Simulation summary

## amorphous InGaZnO4 of low density (5.24 g/cm³), O atom (neighbours Ga at 1.80 Å (which has 4 O), Zn at 1.92 Å (4 O), In at 2.16 Å (5 O); 3.18 Å from the defect) at an O vacancy holding one H (charge +1; as H on metal; the missing O was bonded to 2 In, 1 Ga and 1 Zn; nearest metals Ga at 1.8 Å, Zn at 2.0 Å, In at 2.5 Å, In at 3.1 Å and In at 3.7 Å)
LAK on r2SCAN geometries results
remark: such values missed their lab check; a learned potential made the glass
C_Q (e²qQ/h) of ¹⁷O: -2.54 MHz
EFG asymmetry parameter η: 0.68